First-principles data

| Formula | Space group | Theory | Result |
|---|---|---|---|
| Rb3Ce2NpS6 | C2/m | r²SCAN+rVV10 | saturation magnetisation μ_0M_s 0.20 T |
| Ce5ZrN6 | C2/m | r²SCAN | saturation magnetisation μ_0M_s 0.21 T; spin polarisation P(EF) 57 % |